DFT results

1. strontium gold silicide (SrAu<sub>6</sub>Si) [R-3m], (10-10)-oriented surface, t<sub>film</sub> = 7.7 Å: HSE06 density of states within about 0.2 eV of the Fermi level 0.235 states/eV per atom
2. intermetallic YZrZn [Cmcm], neutral Zn monovacancy (VZn), 36-atom supercell, referenced to the pure elements: SOGGA (remark: doubtful: it includes the strain energy of another functional's geometry) defect formation energy 1.52 eV